Simulation summary

PBEsol on r2SCAN+rVV10 geometries predicts that a free-standing slab model of the anatase (I41/amd) TiO2 (101) surface containing 6 cation layers (2×1 supercell, non-passivated, 2 Sm_Ti and 1 V_O in each 39 Å² cell, dopants placed in the outermost cation layer) (remark: the same calculation in r2SCAN+rVV10 missed its lab check) has a segregation energy from the film center, negative if favorable of -0.262 eV per Sm.